Computed values

In the lab, SiO2 (phase not stated) shows a band gap of 9.0 eV (indirect). We ran HSE06@PBE on β-cristobalite silicon dioxide (Fd-3m, cubic) and found that its calculated E_gap is 7.21 eV.